{"compound": "VSr₃N₃", "space_group": "No. 63", "method": "r2SCAN", "electron effective mass m* [m0]": 0.97}
{"compound": "barite-type CrBaO₄", "method": "SG4", "median of the optical transition energies [eV]": 6.194}
{"compound": "OsPbF₆", "space_group": "No. 148", "method": "HISS", "remark": "doubtful", "computed Eg [eV]": 3.11}
{"compound": "Ba₂N₆BrF", "space_group": "No. 6", "method": "HSE06", "computed Eg [eV]": 5.22}